DFT results

t-ZrO2 (101) slab in vacuum (P42/nmc, 6 cation layers), indexed on a 3.6 × 3.6 × 5.2 Å cell, with 2 H2O taken up on each face, doped with 1 Ti for Zr per 45 Å² cell, dopants in the second cation layer by r2SCAN+rVV10 (remark: not checked against measurements) -> site-averaged titanium effective coordination number 4.1, mean Ti bond distance 1.884 angstrom, avg. Ti partial charge (Bader) 2.31 e, mean Δ(bond vector) far from dopants 0.02 angstrom